Simulation summary

GGA-PBE predicts that RuPd2NiGe2 [P-4m2] (biaxially strained by +1% in the (001) plane, cell otherwise fixed) has a density of states N(E) averaged over approximately E_F ± 0.2 eV of 0.766 states/eV per atom.